DFT results

formula	space group	system	functional	result
Nb3MoAl2C2 (niobium molybdenum aluminum carbide)	P3m1	-	HSE06 hybrid DFT	frequency of the lowest Γ-point optical mode (negative values denote imaginary frequencies) 86.88 cm-1
Cs3K3P2 (cesium potassium phosphide)	R-3m	-	MACE-MPA-0 (machine-learned potential)	frequency of the lowest Γ-point optical mode (negative values denote imaginary frequencies) -47.00 cm-1
SbAlB2P4	P3m1	-	PET-MAD-S 1.6 (machine-learned potential)	frequency of the lowest Γ-point optical mode (negative values denote imaginary frequencies) 62.06 cm-1
Hf-Mn-Pt compound Hf2MnPt9	P4/mmm	-	DFT (PBEsol)	frequency of the lowest Γ-point optical mode (negative values denote imaginary frequencies) 64.42 cm-1
Ta-Ru-Fe-Al compound TaRuFeAl	F-43m	-	N12	frequency of the lowest Γ-point optical mode (negative values denote imaginary frequencies) 208.2 cm-1
Ni-Cd-Al compound Ni3CdAl2	P4/mmm	-	PET-OMat-S (machine-learned potential)	frequency of the lowest Γ-point optical mode (negative values denote imaginary frequencies) 95.93 cm-1
Ca2AgBiTe4	P2/m	-	PET-MAD-S 1.6 (machine-learned potential)	frequency of the lowest Γ-point optical mode (negative values denote imaginary frequencies) 18.47 cm-1
UO3 (uranic oxide)	P212121	+1.8% shear deformation between [100] and [010]	DFT (PBEsol)	frequency of the lowest Γ-point optical mode (negative values denote imaginary frequencies) 64.62 cm-1; direction-averaged optical dielectric constant 6.835; n∞ (orientational average) 2.614
TiGeSi2O8	Pm	-	rigid-ion Morse (force field)	frequency of the lowest Γ-point optical mode (negative values denote imaginary frequencies) 112.0 cm-1
HfV2C (hafnium vanadium carbide)	Cmcm	-	MACE-MPA-0 (machine-learned potential)	frequency of the lowest Γ-point optical mode (negative values denote imaginary frequencies) 94.75 cm-1
YHf3N4 (yttrium hafnium nitride)	P63/mmc	-	HSE06 hybrid DFT	frequency of the lowest Γ-point optical mode (negative values denote imaginary frequencies) 51.24 cm-1
Co-Ni-Cu compound Co2NiCu	P21/m	-	PET-OMat-S (machine-learned potential)	frequency of the lowest Γ-point optical mode (negative values denote imaginary frequencies) 83.70 cm-1